Computed values

formula & space group & theory & result \\
\hline
rhombohedral rubidium barium osmium oxide Rb2BaOsO6 & #148 & r²SCAN & density 5.60 g/cm³; energy above competing phases 4 meV/atom; cohesive energy 4.66 eV/atom \\
monoclinic barium manganese oxide Ba2Mn2O5 & #5 & r²SCAN & density 5.98 g/cm³; cohesive energy 5.31 eV/atom \\